Calculated properties

r²SCAN+rVV10 with PBEsol's Born charges and ε∞ run on rutile TiO2, (110) film at -1% biaxial strain, space group Imma, the ideal rutile cell's axes a ≤ b, single domain at 0 K and fixed strain (remark: this method missed its lab check; undoped rutile TiO2 comes out much too soft) finished: out-of-plane dielectric constant between fields of ±1 MV/cm = 240, out-of-plane polarization change ΔP_⊥ under an applied field of 1 MV/cm = 21.14 μC/cm2, electrostatic energy density stored at 1 MV/cm along the film normal = 8.75 J/cm³